First-principles data

Calculations on CdSiAsP (I212121) (on the lattice of ZnSiAsP) with SOGGA (remark: doubtful) yield a mean clamped-ion dielectric constant of 11.95 and a n_∞ (orientational average) of 3.456.

Calculations on cesium zinc phosphide (CsZnP) (P6₃/mmc, No. 194) with DFT (PBEsol) (remark: doubtful) yield a mean clamped-ion dielectric constant of 8.901 and a n_∞ (orientational average) of 2.983.